Computed values

strontium indium germanide Sr₃In₄Ge₂ (C2/m, monoclinic), (110) slab, slab thickness = 17.2 Å by r²SCAN+SOC (remark: doubtful: it includes the strain energy of another functional's geometry) -> surface energy 0.7 J/m2
Zn₃S₂Se (I4̄m2, tetragonal) by DFT (PBEsol) -> theoretical maximum bandgap in the neighbourhood of the Fermi energy 1.704 eV, theoretical energy gap between occupied and unoccupied states 1.704 eV
yttrium scandium gallium nitride Y₂Sc₃GaN₆ (C2/m, monoclinic) by vdW-DF2 -> theoretical E_g (direct) 0.745 eV
La2Ag3Cu2 (C2/m), Au substituting for Ag (11-fold site), 1 in 12 by DFT (PBEsol) -> density of states N(E) averaged over approximately E_F ± 0.4 eV 0.601 states/eV per atom
BaY₂O₄ (barium yttrium oxide) (Cmcm, orthorhombic), scandium on the barium site, 1/4 substitution by DFT (PBEsol) -> substitutional energy 0.8 eV
ramsdellite titanium(IV) oxide (Pnma, orthorhombic), platinum on the titanium site, 1/8 substitution by HSE06 hybrid DFT -> theoretical maximum bandgap in the neighbourhood of the Fermi energy 3.534 eV, theoretical energy gap between occupied and unoccupied states 3.534 eV [observed: undoped TiO2 (phase not stated): band gap 3.0 eV (bulk)]
CdAt₂ (R3̄m, rhombohedral), atomically thin sheet, 4 ML by r²SCAN+D3(BJ) -> ionization potential 6.0 eV
InTe (Fm-3m), Lu substituting for In, 1 in 16 by MGGAC -> density of states N(E) averaged over approximately E_F ± 0.4 eV 0.410 states/eV per atom
SrNi₂Ga₂ intermetallic (Cmme, orthorhombic), palladium on the nickel site (5-fold site), 1/12 substitution by r2SCAN meta-GGA -> cell parameter a 6.024 Å, b-axis lattice constant 6.043 Å, lattice parameter c 9.780 Å, mean dopant–neighbour distance over the 5 closest atoms 2.601 Å, atomic volume change ΔΩ/Ω_0 1.148 %
AgAu₃Al₂ intermetallic (Amm2, orthorhombic) by MACE-MPA-0 (machine-learned potential) (remark: doubtful: the cell and its end members may not have kept one structure) -> alloy formation enthalpy from the I4/mmm parent compounds Au₂Al and Ag₂Al -17.12 meV per atom
tetragonal strontium molybdate(VI), tantalum on the molybdenum site, 1/4 substitution by r²SCAN+D3(BJ)-ATM -> total spin moment per cell 1 μB
TiNbCo₂Pt₂Al₂ (C222, orthorhombic) by mBEEF -> net magnetization 0.3 μB per atom